First-principles data

grain-boundary diffusion of P along the (20-21)[1-210] symmetric tilt boundary of hcp Ru was studied in r2SCAN (remark: this method missed its lab check), where its migration barrier of the pair of substitutional P and a vacancy on Ru sites (along [1-210]) equals 1.30 eV, its migration barrier of the pair of substitutional P and a vacancy on Ru sites (along [10-1-4]) equals 2.84 eV, its migration barrier of the P interstitial or interstitialcy (along [1-210]) equals 1.24 eV and its migration barrier of the P interstitial or interstitialcy (along [10-1-4]) equals 3.67 eV.